Lu substituting for Al at the 180° domain wall on (10-10) in wurtzite AlN, zigzag IDB*, defect charge 0 e, 1 defect/185 Å² of domain wall by r²SCAN+rVV10 -> shortest lutetium bond at the most stable domain-wall position 2.10 angstrom, Bader charge of Lu at its most stable site at the domain wall 1.94 e, smallest Lu bond length, lower-energy domain 2.11 angstrom, Bader charge on Lu in the energetically favoured domain 1.92 e